Relaxed structures from a DFT study of S on C's site at the 90° Shockley partial in C (Fd-3m)

They can include metastable forms and reference structures, such as a clean host or a free molecule. Learned potentials proposed many of the starting structures, and made any amorphous part.

The defect in the dipole's cell (C575S, charge -1, net moment 1 μB), relaxed in r2SCAN:
576
Lattice="12.3639 -12.4029 0.0097 13.8274 12.4029 -0.0127 0 0 10.0687" pbc="T T T"
C 12.928 -10.566 0.019
C 14.338 -10.035 0.02
C 9.915 -8.517 0.014
C 14.278 -8.491 0.014
C 11.365 -7.988 0.014
C 15.699 -7.96 0.01
C 6.917 -6.47 0.012
C 11.339 -6.437 0.011
C 15.684 -6.435 0.008
C 8.391 -5.93 0.005
C 12.797 -5.922 0.011
C 12.816 -4.378 0.01
C 17.135 -4.416 0.004
C 5.4 -3.852 0.005
C 14.281 -3.871 0.008
C 18.573 -3.937 0.01
C 9.893 -3.844 0.007
C 18.599 -2.424 0.01
C 22.817 -2.406 0.001
C 9.955 -2.289 0.01
C 14.349 -2.328 0.007
C 20.023 -1.974 0.048
C 2.362 -1.815 0.019
C 11.472 -1.79 0.009
C 15.82 -1.833 -0.001
C 2.201 -0.246 0.036
C 11.621 -0.244 0.019
C 0.716 0.266 0.02
C 4.982 0.317 0.049
C 13.106 0.26 0.007
C 13.247 1.806 0.007
C 4.834 1.893 0.009
C 8.994 1.931 0.018
C 19.244 2.228 0.01
C 14.737 2.312 0.004
C 23.818 2.342 0.002
C 10.426 2.378 0.007
C 19.261 3.809 0.005
C 10.483 3.902 0.004
C 14.812 3.858 0.003
C 20.755 4.342 0.005
C 11.929 4.396 0.003
C 16.298 4.361 0.003
C 7.633 5.948 -0.006
C 11.952 5.928 0.002
C 16.316 5.919 0.002
C 9.079 6.431 0
C 13.398 6.442 0.002
C 17.787 6.438 0.003
C 9.072 7.934 0.005
C 13.381 7.984 0.001
C 17.767 8.005 -0.001
C 10.496 8.465 -0.005
C 14.82 8.506 0.001
C 14.758 10.053 0.002
C 11.85 10.551 -0.004
C 20.204 -0.498 0.182
C 8.771 0.448 0.175
C 7.271 0.459 0.844
C 6.944 1.946 1.14
C 7.659 -3.817 1.235
C 7.671 -2.235 1.205
C 15.285 0.24 1.249
C 8.324 2.477 1.249
C 5.479 4.461 1.231
C 10.76 -10.578 1.275
C 12.182 -10.046 1.276
C 12.112 -8.5 1.273
C 16.424 -8.468 1.263
C 9.152 -8.026 1.273
C 13.546 -7.978 1.272
C 9.129 -6.451 1.267
C 13.525 -6.436 1.269
C 17.837 -6.438 1.254
C 19.276 -5.955 1.263
C 6.177 -5.946 1.27
C 10.602 -5.924 1.27
C 14.969 -5.921 1.267
C 19.279 -4.458 1.271
C 6.168 -4.352 1.26
C 10.615 -4.365 1.268
C 14.989 -4.387 1.267
C 20.716 -3.997 1.282
C 12.099 -3.859 1.269
C 16.439 -3.889 1.264
C 20.704 -2.53 1.297
C 16.498 -2.353 1.265
C 3.131 -2.323 1.278
C 12.166 -2.313 1.27
C 22.099 -2.005 1.278
C 17.945 -1.875 1.268
C 4.59 -1.763 1.285
C 13.657 -1.807 1.266
C 9.259 -1.741 1.251
C 13.789 -0.262 1.259
C 18.066 -0.323 1.26
S 21.672 -0.281 1.293
C 4.438 -0.199 1.346
C 9.511 -0.19 1.313
C 19.488 0.134 1.334
C 2.896 0.293 1.308
C 10.967 0.282 1.284
C 24.76 0.254 1.26
C 19.875 1.685 1.291
C 11.097 1.832 1.27
C 15.44 1.782 1.257
C 2.715 1.857 1.272
C 21.543 2.188 1.271
C 12.56 2.33 1.266
C 16.969 2.271 1.259
C 4.101 2.405 1.261
C 17.026 3.83 1.259
C 21.499 3.81 1.264
C 12.632 3.872 1.263
C 8.343 3.962 1.257
C 18.526 4.33 1.268
C 9.782 4.426 1.26
C 14.099 4.379 1.261
C 9.798 5.936 1.262
C 14.123 5.925 1.26
C 18.531 5.917 1.262
C 11.235 6.442 1.26
C 15.584 6.44 1.26
C 11.223 7.968 1.26
C 15.565 7.993 1.26
C 12.648 8.496 1.259
C 17.02 8.525 1.26
C 12.592 10.039 1.257
C 14.005 10.57 1.258
C 13.865 12.142 1.258
C 7.368 -0.159 2.318
C 6.204 2.472 2.436
C 12.934 -10.564 2.537
C 14.342 -10.031 2.538
C 9.92 -8.516 2.532
C 14.28 -8.49 2.531
C 11.367 -7.986 2.531
C 15.702 -7.963 2.526
C 6.917 -6.472 2.527
C 11.341 -6.437 2.528
C 15.687 -6.436 2.524
C 8.389 -5.928 2.522
C 12.798 -5.922 2.528
C 17.124 -5.929 2.518
C 12.817 -4.378 2.526
C 17.137 -4.413 2.523
C 8.393 -4.343 2.513
C 14.281 -3.869 2.525
C 18.576 -3.931 2.528
C 5.431 -3.823 2.524
C 9.887 -3.837 2.527
C 18.605 -2.421 2.536
C 22.832 -2.412 2.539
C 9.939 -2.278 2.532
C 14.349 -2.328 2.524
C 5.39 -2.222 2.517
C 2.354 -1.817 2.532
C 11.465 -1.786 2.533
C 15.815 -1.828 2.523
C 7.017 -1.7 2.452
C 20.173 -0.495 2.533
C 15.937 -0.279 2.513
C 24.121 -0.277 2.535
C 2.196 -0.245 2.542
C 11.614 -0.242 2.547
C 17.416 0.186 2.538
C 0.723 0.267 2.53
C 13.108 0.261 2.532
C 17.65 1.729 2.541
C 13.249 1.806 2.524
C 22.398 1.782 2.547
C 4.809 1.943 2.528
C 8.963 1.88 2.517
C 14.74 2.311 2.519
C 23.826 2.345 2.524
C 10.412 2.355 2.524
C 19.261 3.797 2.54
C 10.475 3.892 2.52
C 14.813 3.858 2.518
C 6.2 3.969 2.472
C 20.756 4.336 2.523
C 11.926 4.39 2.52
C 16.301 4.361 2.518
C 7.63 4.457 2.508
C 11.951 5.924 2.519
C 16.319 5.922 2.517
C 7.635 5.957 2.517
C 9.08 6.437 2.525
C 13.397 6.439 2.518
C 17.794 6.444 2.518
C 9.077 7.94 2.533
C 13.381 7.981 2.518
C 17.777 8.022 2.515
C 10.504 8.463 2.528
C 14.819 8.504 2.517
C 14.756 10.051 2.517
C 11.864 10.55 2.518
C 20.027 -1.966 2.561
C 22.708 0.248 2.615
C 8.818 0.318 2.554
C 19.24 2.206 2.56
C 5.031 0.446 2.7
C 6.52 0.454 3.377
C 6.848 1.934 3.671
C 10.767 -10.582 3.799
C 12.186 -10.047 3.798
C 12.112 -8.501 3.792
C 16.424 -8.461 3.789
C 9.16 -8.009 3.79
C 13.546 -7.978 3.79
C 9.135 -6.445 3.784
C 13.524 -6.438 3.787
C 17.842 -6.432 3.772
C 6.176 -5.947 3.785
C 10.604 -5.921 3.786
C 14.967 -5.924 3.784
C 19.283 -5.94 3.782
C 6.167 -4.356 3.78
C 10.617 -4.365 3.784
C 14.986 -4.393 3.783
C 19.29 -4.433 3.789
C 20.728 -3.95 3.804
C 12.1 -3.859 3.785
C 16.431 -3.894 3.781
C 7.654 -3.818 3.771
C 16.49 -2.372 3.783
C 20.728 -2.442 3.821
C 3.122 -2.332 3.784
C 12.169 -2.314 3.786
C 7.663 -2.232 3.753
C 17.934 -1.87 3.785
C 22.114 -1.89 3.79
C 4.558 -1.764 3.781
C 13.656 -1.806 3.782
C 9.22 -1.742 3.81
C 18.035 -0.392 3.764
C 13.787 -0.26 3.784
C 22.038 -0.302 3.802
C 4.29 -0.192 3.843
C 15.265 0.243 3.778
C 24.795 0.249 3.79
C 2.847 0.287 3.812
C 10.916 0.289 3.819
C 20.123 1.688 3.813
C 11.087 1.832 3.788
C 15.428 1.787 3.781
C 2.712 1.861 3.79
C 12.558 2.328 3.782
C 16.948 2.283 3.78
C 21.594 2.287 3.795
C 4.102 2.422 3.788
C 8.289 2.396 3.759
C 17.019 3.836 3.779
C 21.525 3.841 3.784
C 8.327 3.925 3.766
C 12.631 3.871 3.779
C 18.521 4.336 3.784
C 9.773 4.409 3.777
C 14.099 4.378 3.778
C 5.484 4.46 3.751
C 9.792 5.927 3.78
C 14.123 5.923 3.777
C 18.529 5.918 3.778
C 11.235 6.432 3.778
C 15.583 6.437 3.776
C 11.226 7.956 3.779
C 15.564 7.99 3.775
C 12.651 8.49 3.777
C 17.016 8.52 3.774
C 12.599 10.034 3.777
C 14.014 10.567 3.779
C 13.89 12.141 3.785
C 9.364 -0.194 3.859
C 20.525 0.153 3.873
C 6.428 -0.178 4.832
C 14.28 -8.489 5.05
C 15.702 -7.957 5.045
C 6.915 -6.47 5.045
C 11.338 -6.439 5.046
C 15.687 -6.431 5.042
C 8.39 -5.931 5.039
C 12.796 -5.923 5.045
C 17.127 -5.924 5.034
C 8.397 -4.352 5.029
C 12.814 -4.379 5.044
C 17.142 -4.405 5.038
C 5.4 -3.852 5.038
C 14.278 -3.871 5.042
C 18.588 -3.918 5.046
C 9.892 -3.844 5.041
C 18.624 -2.391 5.05
C 22.833 -2.421 5.04
C 5.342 -2.294 5.03
C 9.954 -2.289 5.044
C 14.344 -2.329 5.042
C 11.47 -1.79 5.043
C 15.809 -1.829 5.036
C 6.795 -1.726 4.964
C 15.933 -0.28 5.037
C 24.113 -0.286 5.042
C 17.437 0.187 4.99
C 22.662 0.193 5.034
C 13.101 0.26 5.041
C 17.657 1.731 5.019
C 13.244 1.806 5.041
C 4.835 1.894 5.043
C 19.245 2.201 5.043
C 14.733 2.314 5.038
C 23.817 2.331 5.047
C 10.426 2.377 5.041
C 6.207 2.453 4.968
C 19.261 3.797 5.037
C 10.483 3.902 5.038
C 14.81 3.859 5.038
C 6.197 3.959 5
C 20.752 4.341 5.037
C 7.629 4.448 5.021
C 11.93 4.396 5.038
C 16.297 4.362 5.037
C 11.953 5.926 5.037
C 16.315 5.919 5.036
C 7.636 5.952 5.027
C 9.078 6.439 5.039
C 13.399 6.44 5.036
C 17.787 6.437 5.036
C 9.075 7.949 5.048
C 13.384 7.981 5.036
C 17.767 8.005 5.033
C 10.503 8.463 5.033
C 14.823 8.504 5.036
C 14.761 10.051 5.039
C 11.864 10.543 5.035
C 12.935 -10.566 5.059
C 14.342 -10.034 5.057
C 9.914 -8.523 5.051
C 11.364 -7.99 5.05
C 20.065 -1.933 5.112
C 2.364 -1.816 5.055
C 2.207 -0.246 5.077
C 11.619 -0.244 5.053
C 0.73 0.265 5.066
C 4.982 0.317 5.083
C 22.376 1.762 5.054
C 8.994 1.93 5.052
C 8.771 0.448 5.209
C 20.362 -0.467 5.359
C 7.271 0.459 5.878
C 21.899 -0.445 6.138
C 7.671 -2.235 6.239
C 6.944 1.946 6.174
C 10.758 -10.586 6.312
C 12.182 -10.05 6.313
C 12.11 -8.503 6.308
C 16.425 -8.467 6.297
C 9.146 -8.028 6.306
C 13.545 -7.979 6.307
C 9.126 -6.452 6.301
C 13.523 -6.438 6.303
C 17.839 -6.436 6.286
C 19.282 -5.953 6.294
C 6.176 -5.944 6.303
C 10.599 -5.927 6.304
C 14.968 -5.923 6.3
C 19.286 -4.454 6.301
C 6.167 -4.352 6.294
C 10.613 -4.366 6.303
C 14.986 -4.389 6.299
C 20.718 -3.967 6.332
C 12.097 -3.86 6.303
C 16.436 -3.891 6.295
C 7.658 -3.817 6.269
C 16.492 -2.356 6.292
C 3.132 -2.323 6.313
C 12.162 -2.314 6.305
C 17.94 -1.879 6.293
C 22.112 -1.94 6.292
C 4.591 -1.763 6.32
C 13.648 -1.808 6.301
C 9.258 -1.741 6.285
C 13.772 -0.261 6.303
C 18.05 -0.318 6.257
C 9.51 -0.19 6.348
C 15.25 0.24 6.29
C 24.758 0.245 6.3
C 2.901 0.293 6.345
C 10.965 0.282 6.32
C 19.886 1.683 6.34
C 11.095 1.832 6.304
C 15.427 1.785 6.295
C 2.718 1.857 6.308
C 21.537 2.216 6.3
C 12.558 2.33 6.301
C 16.96 2.279 6.291
C 4.103 2.405 6.296
C 8.324 2.477 6.282
C 17.022 3.833 6.295
C 21.49 3.813 6.294
C 12.632 3.872 6.298
C 8.344 3.962 6.29
C 18.523 4.329 6.3
C 9.782 4.427 6.294
C 14.098 4.38 6.296
C 5.481 4.462 6.264
C 9.797 5.937 6.297
C 14.123 5.925 6.296
C 18.53 5.916 6.295
C 11.235 6.441 6.296
C 15.584 6.44 6.295
C 11.223 7.967 6.296
C 15.565 7.992 6.295
C 12.649 8.492 6.295
C 17.021 8.524 6.294
C 12.594 10.032 6.293
C 14.007 10.566 6.296
C 13.868 12.138 6.301
C 20.712 -2.472 6.355
C 4.441 -0.199 6.382
C 19.519 0.148 6.432
C 7.368 -0.159 7.352
C 17.119 -5.937 7.55
C 8.392 -4.342 7.547
C 7.017 -1.7 7.487
C 15.923 -0.285 7.542
C 24.045 -0.293 7.526
C 17.384 0.183 7.509
C 22.495 0.197 7.475
C 22.338 1.76 7.533
C 23.801 2.32 7.547
C 6.205 2.471 7.47
C 6.201 3.968 7.506
C 7.63 4.456 7.541
C 7.635 5.955 7.549
C 17.777 8.022 7.55
C 11.849 10.548 7.547
C 12.932 -10.567 7.571
C 14.341 -10.033 7.572
C 9.906 -8.528 7.563
C 14.278 -8.492 7.565
C 11.36 -7.995 7.564
C 15.7 -7.966 7.56
C 6.915 -6.469 7.56
C 11.336 -6.442 7.562
C 15.684 -6.441 7.557
C 8.388 -5.927 7.556
C 12.795 -5.925 7.561
C 12.814 -4.38 7.56
C 17.13 -4.427 7.553
C 18.568 -3.963 7.552
C 14.278 -3.873 7.558
C 5.431 -3.823 7.559
C 9.886 -3.838 7.562
C 18.582 -2.478 7.555
C 22.82 -2.402 7.561
C 9.938 -2.279 7.567
C 14.343 -2.331 7.556
C 5.39 -2.223 7.551
C 19.967 -1.951 7.638
C 2.354 -1.818 7.567
C 11.463 -1.786 7.569
C 15.805 -1.834 7.55
C 2.196 -0.246 7.578
C 11.61 -0.242 7.585
C 0.721 0.264 7.565
C 8.818 0.318 7.589
C 13.1 0.261 7.571
C 17.642 1.734 7.567
C 13.245 1.807 7.561
C 4.81 1.943 7.562
C 8.962 1.879 7.551
C 19.24 2.224 7.595
C 14.735 2.314 7.556
C 10.411 2.354 7.559
C 19.256 3.806 7.574
C 10.474 3.891 7.554
C 14.811 3.86 7.555
C 20.751 4.343 7.555
C 11.926 4.39 7.555
C 16.299 4.364 7.554
C 11.95 5.924 7.554
C 16.318 5.923 7.553
C 9.079 6.436 7.557
C 13.397 6.439 7.554
C 17.794 6.445 7.552
C 9.074 7.941 7.566
C 13.381 7.981 7.553
C 10.496 8.47 7.557
C 14.819 8.503 7.553
C 14.755 10.049 7.553
C 5.032 0.446 7.735
C 19.646 -0.464 7.88
C 6.519 0.454 8.412
C 18.126 -0.453 8.639
C 6.848 1.934 8.706
C 10.749 -10.586 8.82
C 12.177 -10.051 8.825
C 12.107 -8.504 8.824
C 16.422 -8.463 8.823
C 9.157 -8.01 8.821
C 13.543 -7.981 8.823
C 9.133 -6.445 8.816
C 13.522 -6.44 8.82
C 17.839 -6.438 8.806
C 6.176 -5.946 8.819
C 10.603 -5.922 8.819
C 14.965 -5.927 8.817
C 19.28 -5.95 8.816
C 6.167 -4.355 8.814
C 10.617 -4.366 8.818
C 14.983 -4.396 8.816
C 19.282 -4.449 8.82
C 20.719 -3.964 8.832
C 12.1 -3.86 8.819
C 16.427 -3.904 8.812
C 7.654 -3.818 8.805
C 20.7 -2.461 8.849
C 16.478 -2.379 8.809
C 3.121 -2.332 8.818
C 12.169 -2.315 8.821
C 7.663 -2.232 8.787
C 17.911 -1.936 8.79
C 22.078 -1.887 8.811
C 4.558 -1.764 8.816
C 13.657 -1.808 8.817
C 9.219 -1.741 8.845
C 13.789 -0.262 8.82
C 21.938 -0.311 8.762
C 15.273 0.241 8.808
C 24.743 0.248 8.796
C 2.846 0.287 8.845
C 11.086 1.832 8.824
C 15.43 1.787 8.814
C 2.711 1.86 8.824
C 12.557 2.328 8.818
C 16.95 2.283 8.81
C 21.581 2.295 8.814
C 4.101 2.42 8.823
C 8.288 2.396 8.793
C 17.019 3.838 8.813
C 21.52 3.846 8.811
C 8.326 3.925 8.8
C 12.631 3.872 8.815
C 18.519 4.343 8.819
C 9.773 4.407 8.81
C 14.098 4.379 8.813
C 5.482 4.456 8.785
C 9.792 5.924 8.812
C 14.122 5.924 8.812
C 18.528 5.921 8.813
C 11.232 6.435 8.811
C 15.583 6.438 8.812
C 11.221 7.963 8.81
C 15.563 7.99 8.81
C 12.646 8.494 8.81
C 17.016 8.52 8.809
C 12.589 10.039 8.808
C 14.005 10.568 8.81
C 13.866 12.139 8.802
C 4.29 -0.192 8.878
C 9.363 -0.194 8.894
C 20.463 0.165 8.929
C 10.915 0.289 8.855
C 20.113 1.718 8.86
C 6.428 -0.178 9.866
C 6.795 -1.726 9.998
C 15.978 -0.289 10.04
C 17.516 0.19 10.011
C 22.66 0.244 9.957
C 17.677 1.734 10.043
C 6.206 2.452 10.003
C 6.195 3.957 10.035
C 17.122 -5.931 10.069
C 8.397 -4.352 10.063
C 5.342 -2.294 10.064
C 24.086 -0.279 10.057
C 22.387 1.781 10.05
C 7.628 4.446 10.056
